Calculated properties

| formula | space group | method | formation energy per atom [eV per atom] |
|---|---|---|---|
| Ni$_4$As$_3$Se$_2$ | R3m | DFT-PBEsol | -0.33 |
| K$_2$Sn$_2$S$_5$ | C2/c | r2SCAN+rVV10 | -0.93 |
| NpRu$_2$Si$_2$ | I4/mmm | DFT (r2SCAN) | -0.86 |
| Co$_4$Zn$_3$Ge$_3$ | C222 | DFT (r2SCAN) | 0.12 |